Calculated properties

Task: estimate the RPBE on r2SCAN geometries result for a substitutional Pt impurity at the Ti site (Pt_Ti) in TiAlN₂ (I4₁/amd) (an ordered alloy) (remark: not checked against measurements).
Answer: solution energy of Pt relative to bulk Pt and bulk Ti 6.38 eV

Task: estimate the HSE06 on r2SCAN geometries result for an In atom (bonded to 5 O; 3.35 Å from the defect) at an O vacancy holding two H (charge 0; as two H on metals; the missing O was bonded to 4 In; nearest metals In at 2.0 Å, In at 2.1 Å, In at 2.9 Å, In at 3.2 Å and In at 3.6 Å) in amorphous In2O3 (remark: such values missed their lab check, which had only other elements; a learned potential made the glass; the structure isn't a minimum in HSE06).
Answer: ¹¹⁵In NQCC (C_Q) 254 MHz

Q: What does rev-vdW-DF2//r2SCAN+rVV10 give for the reaction Ru(EtCp)(dmpd) → C14H19Ru* + H* (by C-H scission, on the surface's metal atoms; Ru(EtCp)(dmpd) = (2,4-dimethylpentadienyl)(ethylcyclopentadienyl)ruthenium) on bare TiN(100) slab (1.16 nm² cell) (remark: not checked against measurements)?
A: The reaction energy from the separated reactants to the adsorbed products is -0.23 eV.

Q: What does r2SCAN+rVV10//rev-vdW-DF2 give for Si2Cl6 adsorbed on Ni/Si-terminated NiSi(010) (axes b < a < c) (remark: the same calculation in rev-vdW-DF2 missed its lab check on binding energies)?
A: The G_ads (harmonic), 10 Pa, 200 °C is 0.67 eV, the G_ads (harmonic), 10 Pa, 300 °C is 0.93 eV and the G_ads (harmonic), 10 Pa, 400 °C is 1.19 eV.